Computed values

Crystal & Case & Theory & Remark & Vacuum level at the polarization's positive face minus that at its negative face [eV] \\
\hline
a free-standing (101) film of 8 cation layers cut from polar orthorhombic (Pca21) Hf0.5Zr0.5O2 & polar axis c, Hf and Zr in alternate planes, with 1 × (O replaced by N on the positive face and H⁺ added on the negative face) per 37 Å² cell & PBEsol on r²SCAN+rVV10 geometries & not checked against measurements; sensitive to the arrangement of H & 0.70 \\
self-supporting (011)-cut sheet of orthorhombic HfO$_{2}$ (polar space group Pmn2_1, No. 31) made up of 5 layers of cations & indices based on a 3.4 × 5.1 × 3.8 Å cell, 1 HF uptake on each face per 43 Å² cell, faces named relative to the as-cut polar direction & LDA on r²SCAN+rVV10 geometries & not checked against measurements; the film left that phase as it relaxed, and what it became depends on the search; sensitive to the arrangement of H & -0.07 \\